HSEsol+SOC gives an InAlPSb(11-20) slab (space group R3m) (d_slab = 6.3 Å) (remark: doubtful: it includes the strain energy of another functional's geometry) a surface energy σ of 0.53 J/m2.